Computed values

Pd₆ZnSi (100) [I4/mmm], thickness t = 8.1 Å by rev-vdW-DF2 => work function 4.96 eV
Ta₄C₂N (11-20) [R-3m], thickness t = 7.8 Å by BEEF-vdW => work function 3.99 eV
Mg4PtCu [I422], (100) surface, 9.6 Å film by r2SCAN meta-GGA => work function 3.36 eV
IrRhIn₂ (110) [Fm-3m], thickness t = 11.3 Å by HISS+SOC => work function 4.87 eV
HfTa₂Al₂ (101) [P4/mbm], thickness t = 10.8 Å by DFT (PBEsol) => work function 3.93 eV
BaSr₄Ca (110) [P4/mmm], thickness t = 13.3 Å by HSE06 hybrid DFT (remark: doubtful: the cells may differ in a second way, such as a distortion that only some of them made, so their differences needn't come from the stated change) => work function 2.54 eV
MnPt5Ni6 [Cmmm], (010) surface, 5.6 Å film by r2SCAN meta-GGA (remark: doubtful) => work function 4.89 eV
Rh4Ni [I4/mmm], (001) surface, 18.2 Å film by r2SCAN meta-GGA => work function 5.16 eV